Computed values

alpha-Rh2As
functional: r²SCAN
remark: not checked against measurements
product ρλ of resistivity and mean free path (constant mean free path): 10.3 ×10⁻¹⁶ Ω m²

K3Au5In in Imma, r2SCAN structure, axes a < c < b
functional: LAK
product ρλ of resistivity and mean free path (constant mean free path, along a): 27.1 ×10⁻¹⁶ Ω m²
product ρλ of resistivity and mean free path (constant mean free path, along b): 47.0 ×10⁻¹⁶ Ω m²
product ρλ of resistivity and mean free path (constant mean free path, along c): 54.8 ×10⁻¹⁶ Ω m²
product ρλ of resistivity and mean free path (constant mean free path, from the conductivity's mean over directions): 39.3 ×10⁻¹⁶ Ω m²

fcc La in Fm-3m, r2SCAN structure
functional: r²SCAN
remark: the structure isn't fully relaxed; the lattice has imaginary phonons at 295 K in one or more functionals
product ρλ of resistivity and mean free path (constant mean free path): 8.10 ×10⁻¹⁶ Ω m²

InZr2N MAX phase, r2SCAN-optimized geometry
functional: PBEsol
product ρλ of resistivity and mean free path (constant mean free path, along a): 21.1 ×10⁻¹⁶ Ω m²
product ρλ of resistivity and mean free path (constant mean free path, along c): 16.3 ×10⁻¹⁶ Ω m²
product ρλ of resistivity and mean free path (constant mean free path, from the conductivity's mean over directions): 19.2 ×10⁻¹⁶ Ω m²

face-centered cubic iridium
functional: LAK
remark: not checked against measurements
product ρλ of resistivity and mean free path (constant mean free path): 3.79 ×10⁻¹⁶ Ω m²

β-zirconium monosilicide in No. 63
functional: r²SCAN+SOC
remark: not checked against measurements
product ρλ of resistivity and mean free path (constant mean free path, along a): 26.5 ×10⁻¹⁶ Ω m²
product ρλ of resistivity and mean free path (constant mean free path, along b): 24.0 ×10⁻¹⁶ Ω m²
product ρλ of resistivity and mean free path (constant mean free path, along c): 21.1 ×10⁻¹⁶ Ω m²
product ρλ of resistivity and mean free path (constant mean free path, averaged over directions): 23.7 ×10⁻¹⁶ Ω m²

Mg5Tl2 in Ibam, r2SCAN structure, axes c < a < b
functional: LAK
product ρλ of resistivity and mean free path (constant mean free path, along a): 16.5 ×10⁻¹⁶ Ω m²
product ρλ of resistivity and mean free path (constant mean free path, along b): 15.0 ×10⁻¹⁶ Ω m²
product ρλ of resistivity and mean free path (constant mean free path, along c): 15.9 ×10⁻¹⁶ Ω m²
product ρλ of resistivity and mean free path (constant mean free path, from the conductivity's mean over directions): 15.8 ×10⁻¹⁶ Ω m²

L12 Rh3Zr, r2SCAN-optimized geometry
functional: r²SCAN
product ρλ of resistivity and mean free path (constant mean free path): 7.36 ×10⁻¹⁶ Ω m²